crystal; space group; theory; remark; formation energy [eV/atom]; lab value
orthorhombic Cs4TeSeO8; Cmmm, orthorhombic; r²SCAN; -; -1.25; -
rhombohedral IrPt3Sb8; R-3, rhombohedral; r2SCAN+rVV10+SOC; doubtful: it includes the strain energy of another functional's geometry; -0.46; -
tetragonal ZrCd; P4/nmm, tetragonal; r²SCAN; -; -0.14; -
monoclinic Ru3Co2Al5; P2/m, monoclinic; r²SCAN; -; -0.66; -
LiZn3Sc8Ni4; I4/mmm; GGA-PBEsol; -; -0.38; -
geikielite (MgTiO3); -; RPA@r2SCAN; doubtful: it includes the strain energy of another functional's geometry; -3.19; formation enthalpy = -3.2597 eV/atom (298.15 K, solution calorimetry)
rhombohedral GeBi2Se4; R3m, rhombohedral; DFT-LDA; -; -0.30; -
MgGa; Cmcm; GGA-PBEsol; -; -0.15; MgGa (I41/a): formation enthalpy = -21.07 kJ/mol, or -0.1092 eV/atom (derived from measured fusion and liquid mixing enthalpies, fusion and mixing calorimetry)
tetragonal RhAuIn4; P4/mmm, tetragonal; r²SCAN; -; -0.37; -
rhombohedral Ga3Al2P2Sb3; R3m, rhombohedral; PET-OMat-S (machine-learned potential); -; -0.22; -
tetragonal CdO; I4/mcm, tetragonal; OFR2; doubtful: it includes the strain energy of another functional's geometry; -1.04; CdO (cubic, Fm-3m): formation enthalpy = -254.6 kJ/mol (293 K)
tetragonal KGaTe2; I-42d, tetragonal; DFT-LDA; -; -0.66; -